Calculated properties

formula  case  theory  remark  result
CH4 adsorbed on hydroxylated monoclinic HfO2(001), with 7.6 bridging OH per nm²  coverage 0.95 per nm², intact  ωB97M-V//r²SCAN+rVV10  not checked against measurements  electronic adsorption energy ΔE_ads, exothermic negative -0.24 eV
CoCp(CO)2 adsorbed on Si(111), with one H on each top Si atom  undissociated, 0.87 molecules/nm²  r²SCAN+rVV10  not checked against measurements  electronic adsorption energy ΔE_ads, exothermic negative -0.38 eV
CoCp2 adsorbed on bare α-quartz SiO2(0001), closed by siloxane bridges  undissociated, 0.70 molecules/nm²  r²SCAN+rVV10  not checked against measurements  electronic adsorption energy ΔE_ads, exothermic negative -0.43 eV
In(acac)3 adsorbed on fluorinated bixbyite In2O3(111), with 10.1 F per nm²  undissociated, 0.56 molecules/nm²  r²SCAN+rVV10  not checked against measurements; partly dissociated, with a bond stretched by over 18%; one of several forms of this termination  electronic adsorption energy ΔE_ads, exothermic negative -2.56 eV
Si2H6 adsorbed on Ir(111) precovered with 11.6 F per nm²  1.03 nm² cell  RPBE//rev-vdW-DF2  the same calculation in rev-vdW-DF2 missed its lab check on clean surfaces; a pose with a barely broken bond is lower; an adsorbate has partly split; an adsorbed state may be short-lived; it may split as it lands  adsorbate binding energy (negative = attractive) -1.88 eV
CoCp(CO)2 adsorbed on Si0.5Ge0.5(100)-(2×1), with one H on each dimer atom  coverage 0.82 per nm², intact  HSE06-D3//r²SCAN+rVV10  not checked against measurements; one random arrangement of the alloy  electronic adsorption energy ΔE_ads, exothermic negative -0.52 eV
TaCl5 adsorbed on hydroxylated anatase TiO2(001), with 4.7 terminal OH per nm²  coverage 0.78 per nm², intact  RPBE-D3//r²SCAN+rVV10  not checked against measurements; the real surface's reconstruction is left out  electronic adsorption energy ΔE_ads, exothermic negative -1.33 eV
B₂H₆/freestanding 1L-MoS₂ with V_S in the top S plane at a concentration of 1 per 16 sites of that plane  undissociated, 0.72 molecules/nm²  rev-vdW-DF2//r²SCAN+rVV10  not checked against measurements  electronic adsorption energy ΔE_ads, exothermic negative -0.27 eV